How well do first-principles methods describe MnNiGa2 (Fm-3m)?

Lattice constant a. Calculations give 5.693 Å with DFT (LDA). Experiment gives 5.84 Å (cubic austenite).